HfZrO4 (Pc), W on Hf's site next to a vacancy of O, polar orthorhombic phase, Hf and Zr in alternate (001) planes, charge +3, spin 1/2, on the O site with 2 Hf and 2 Zr at a mean 2.19 Å, about C1 symmetry, nucleus: W with 6 O at 1.81 to 2.13 Å, part of the defect and with the most spin by PBEsol on HSE06 geometries (remark: transition-metal guests' couplings missed their lab check; much of the isotropic part may be the PAW potential's error; the PAW potential made test molecules' isotropic parts too large; the orbital term is left out, and may be large; the isotropic part lacks core polarization) => isotropic hyperfine parameter a for ¹⁸³W -85.0 MHz